Computed values

Q: What does scalar-relativistic r²SCAN give for the Ba + Bi system (two neutral atoms in free space) (minimum-energy electronic state among those found)?
A: The HOMO energy at 0.4 Å is -2.53 eV, the HOMO energy at 0.45 Å is -2.42 eV, the HOMO energy at 0.5 Å is -1.93 eV, the HOMO energy at 0.6 Å is -2.72 eV, the HOMO energy at 0.7 Å is -3.22 eV and the HOMO energy at 0.8 Å is -3.37 eV.

Q: What does scalar-relativistic r²SCAN give for the Mg + Mo system (two neutral atoms in free space) (minimum-energy electronic state among those found)?
A: The HOMO energy at 1.1 Å is -3.31 eV, the HOMO energy at 1.2 Å is -3.66 eV, the HOMO energy at 1.3 Å is -3.93 eV, the HOMO energy at 1.4 Å is -4.10 eV, the HOMO energy at 1.5 Å is -4.19 eV and the HOMO energy at 1.6 Å is -3.78 eV.

Q: What does scalar-relativistic r²SCAN give for the H + Ba system (two neutral atoms in free space) (minimum-energy electronic state among those found)?
A: The HOMO energy at 1.2 Å is -2.76 eV, the HOMO energy at 1.3 Å is -2.73 eV, the HOMO energy at 1.4 Å is -2.71 eV, the HOMO energy at 1.5 Å is -2.71 eV, the HOMO energy at 1.6 Å is -2.73 eV and the HOMO energy at 1.8 Å is -2.79 eV.

Q: What does scalar-relativistic r²SCAN give for the Ne + Re system (two neutral atoms in free space) (minimum-energy electronic state among those found)?
A: The HOMO energy at 0.25 Å is -4.70 eV, the HOMO energy at 0.3 Å is -5.36 eV, the HOMO energy at 0.35 Å is -5.14 eV, the HOMO energy at 0.4 Å is -5.11 eV, the HOMO energy at 0.45 Å is -5.01 eV and the HOMO energy at 0.5 Å is -4.84 eV.

Task: estimate the scalar-relativistic r²SCAN result for the Ti + Cs system (two neutral atoms in free space) (minimum-energy electronic state among those found).
Answer: HOMO energy at 0.3 Å -5.65 eV, HOMO energy at 0.35 Å -3.82 eV, HOMO energy at 0.4 Å -5.67 eV, HOMO energy at 0.45 Å -4.43 eV, HOMO energy at 0.5 Å -4.47 eV and HOMO energy at 0.6 Å -3.80 eV

Task: estimate the scalar-relativistic r²SCAN result for an isolated pair of neutral Si and P atoms (lowest electronic state found).
Answer: HOMO energy at 0.4 Å -7.29 eV, HOMO energy at 0.45 Å -5.36 eV, HOMO energy at 0.5 Å -5.22 eV, HOMO energy at 0.6 Å -4.83 eV, HOMO energy at 0.7 Å -4.37 eV and HOMO energy at 0.8 Å -3.99 eV

Q: What does scalar-relativistic r²SCAN give for an isolated pair of neutral Ba and Re atoms (lowest electronic state found)?
A: The HOMO energy at 0.4 Å is -3.70 eV, the HOMO energy at 0.45 Å is -2.75 eV, the HOMO energy at 0.5 Å is -2.53 eV, the HOMO energy at 0.6 Å is -2.56 eV, the HOMO energy at 0.7 Å is -3.69 eV and the HOMO energy at 0.8 Å is -2.19 eV.

Q: What does scalar-relativistic r²SCAN give for the Zn + La system (two neutral atoms in free space) (minimum-energy electronic state among those found)?
A: The HOMO energy at 0.3 Å is -2.75 eV, the HOMO energy at 0.35 Å is -2.88 eV, the HOMO energy at 0.4 Å is -2.20 eV, the HOMO energy at 0.45 Å is -3.19 eV, the HOMO energy at 0.5 Å is -3.77 eV and the HOMO energy at 0.6 Å is -3.08 eV.

Task: estimate the scalar-relativistic r²SCAN result for the Rb + Zr system (two neutral atoms in free space) (minimum-energy electronic state among those found).
Answer: HOMO energy at 0.3 Å -4.16 eV, HOMO energy at 0.35 Å -3.87 eV, HOMO energy at 0.4 Å -4.20 eV, HOMO energy at 0.45 Å -5.64 eV, HOMO energy at 0.5 Å -4.86 eV and HOMO energy at 0.6 Å -4.13 eV

Task: estimate the scalar-relativistic r²SCAN result for the Ti + Pb system (two neutral atoms in free space) (minimum-energy electronic state among those found).
Answer: HOMO energy at 0.7 Å -3.49 eV, HOMO energy at 0.8 Å -3.57 eV, HOMO energy at 0.9 Å -3.77 eV, HOMO energy at 1 Å -3.49 eV, HOMO energy at 1.1 Å -4.35 eV and HOMO energy at 1.2 Å -4.11 eV

Q: What does scalar-relativistic r²SCAN give for the Ba + La system (two neutral atoms in free space) (minimum-energy electronic state among those found)?
A: The HOMO energy at 1.4 Å is -3.33 eV, the HOMO energy at 1.5 Å is -3.56 eV, the HOMO energy at 1.6 Å is -3.42 eV, the HOMO energy at 1.8 Å is -3.18 eV, the HOMO energy at 2 Å is -2.67 eV and the HOMO energy at 2.2 Å is -2.43 eV.

Q: What does scalar-relativistic r²SCAN give for the Ca + Ru system (two neutral atoms in free space) (minimum-energy electronic state among those found)?
A: The HOMO energy at 1.2 Å is -5.43 eV, the HOMO energy at 1.3 Å is -4.50 eV, the HOMO energy at 1.4 Å is -3.74 eV, the HOMO energy at 1.5 Å is -3.20 eV, the HOMO energy at 1.6 Å is -2.80 eV and the HOMO energy at 1.8 Å is -3.35 eV.

Q: What does scalar-relativistic r²SCAN give for the Ne + Lu system (two neutral atoms in free space) (minimum-energy electronic state among those found)?
A: The HOMO energy at 3.25 Å is -2.59 eV.

Q: What does scalar-relativistic r²SCAN give for the Li + Bi system (two neutral atoms in free space) (minimum-energy electronic state among those found)?
A: The HOMO energy at 0.4 Å is -6.92 eV, the HOMO energy at 0.45 Å is -6.91 eV, the HOMO energy at 0.5 Å is -6.93 eV, the HOMO energy at 0.6 Å is -6.84 eV, the HOMO energy at 0.7 Å is -6.45 eV and the HOMO energy at 0.8 Å is -6.06 eV.

Task: estimate the scalar-relativistic r²SCAN result for the Se + I system (two neutral atoms in free space) (minimum-energy electronic state among those found).
Answer: HOMO energy at 0.7 Å -3.06 eV, HOMO energy at 0.8 Å -2.90 eV, HOMO energy at 0.9 Å -3.00 eV, HOMO energy at 1 Å -3.17 eV, HOMO energy at 1.1 Å -3.32 eV and HOMO energy at 1.2 Å -3.47 eV

Q: What does scalar-relativistic r²SCAN give for the Ar + Ni system (two neutral atoms in free space) (minimum-energy electronic state among those found)?
A: The HOMO energy at 1.8 Å is -3.36 eV, the HOMO energy at 2 Å is -4.23 eV, the HOMO energy at 2.2 Å is -4.31 eV, the HOMO energy at 2.4 Å is -4.31 eV, the HOMO energy at 2.6 Å is -4.42 eV and the HOMO energy at 2.8 Å is -4.56 eV.

Q: What does scalar-relativistic r²SCAN give for the O + Ca system (two neutral atoms in free space) (minimum-energy electronic state among those found)?
A: The HOMO energy at 1.4 Å is -3.47 eV and the HOMO energy at 1.5 Å is -3.65 eV.

Task: estimate the scalar-relativistic r²SCAN result for the Li + Xe system (two neutral atoms in free space) (minimum-energy electronic state among those found).
Answer: HOMO energy at 1.4 Å -2.79 eV, HOMO energy at 1.5 Å -2.72 eV, HOMO energy at 1.6 Å -2.66 eV, HOMO energy at 1.8 Å -2.58 eV, HOMO energy at 2 Å -2.55 eV and HOMO energy at 2.2 Å -2.56 eV

Task: estimate the scalar-relativistic r²SCAN result for the Al + P system (two neutral atoms in free space) (minimum-energy electronic state among those found).
Answer: HOMO energy at 0.125 Å -3.94 eV, HOMO energy at 0.15 Å -4.28 eV, HOMO energy at 0.2 Å -5.04 eV, HOMO energy at 0.25 Å -5.70 eV, HOMO energy at 0.3 Å -6.07 eV and HOMO energy at 0.35 Å -5.07 eV

Q: What does scalar-relativistic r²SCAN give for the B + I system (two neutral atoms in free space) (minimum-energy electronic state among those found)?
A: The HOMO energy at 1.1 Å is -3.43 eV, the HOMO energy at 1.2 Å is -3.74 eV, the HOMO energy at 1.3 Å is -3.98 eV, the HOMO energy at 1.4 Å is -4.19 eV, the HOMO energy at 1.5 Å is -4.41 eV and the HOMO energy at 1.6 Å is -4.66 eV.

Task: estimate the scalar-relativistic r²SCAN result for the H + I system (two neutral atoms in free space) (minimum-energy electronic state among those found).
Answer: HOMO energy at 0.25 Å -8.22 eV, HOMO energy at 0.3 Å -8.15 eV, HOMO energy at 0.35 Å -8.14 eV, HOMO energy at 0.4 Å -8.14 eV, HOMO energy at 0.45 Å -8.13 eV and HOMO energy at 0.5 Å -8.08 eV

Q: What does scalar-relativistic r²SCAN give for the Si + Ru system (two neutral atoms in free space) (minimum-energy electronic state among those found)?
A: The HOMO energy at 1.1 Å is -4.00 eV, the HOMO energy at 1.2 Å is -4.19 eV, the HOMO energy at 1.3 Å is -3.56 eV, the HOMO energy at 1.4 Å is -3.21 eV, the HOMO energy at 1.5 Å is -4.14 eV and the HOMO energy at 1.6 Å is -4.30 eV.

Q: What does scalar-relativistic r²SCAN give for an isolated pair of neutral O and Ga atoms (lowest electronic state found)?
A: The HOMO energy at 1.5 Å is -7.07 eV.

Q: What does scalar-relativistic r²SCAN give for the Ga + Y system (two neutral atoms in free space) (minimum-energy electronic state among those found)?
A: The HOMO energy at 0.7 Å is -3.53 eV, the HOMO energy at 0.8 Å is -3.21 eV, the HOMO energy at 0.9 Å is -3.02 eV, the HOMO energy at 1 Å is -3.79 eV, the HOMO energy at 1.1 Å is -3.78 eV and the HOMO energy at 1.2 Å is -3.74 eV.